First-principles data

WC predicts that the (010) surface of Ga3Al2P4As (Cm) (3.9 Å film) has an electron affinity of 3.81 eV. WC predicts that a (0001) slab of cadmium metastannate (thickness: approx. 15 Å, indexing: ordered cell) has an electron affinity of 4.89 eV. LDA predicts that the (010) surface of monoclinic ZrO2 (P21/c) (7.9 Å film) has an electron affinity of 1.37 eV. As measured, ZrO2 (phase not stated) has an electron affinity of 2.07 eV. HSE06@PBE gives the β-yttrium disilicate(110) surface (C2/m) (t_film = 16.3 Å) an electron affinity of 1.75 eV. HSE06@PBE predicts that the tin dioxide(110) surface (I-42d) (t_film = 6.2 Å) has an electron affinity of 5.85 eV. As measured, SnO2 (P42/mnm) has an electron affinity of 4.8 eV. r2SCAN gives an atomically thin sheet of antimony trisulfide an electron affinity of 4.25 eV. HSE06@PBE gives the (010) surface of Li4AlTaO6 (Amm2) (5.2 Å film) an electron affinity of 1.25 eV. PBEsol gives the (100) surface of SnGeSi (Ima2) (8.2 Å film, hydrogen-capped) an electron affinity of 3.61 eV.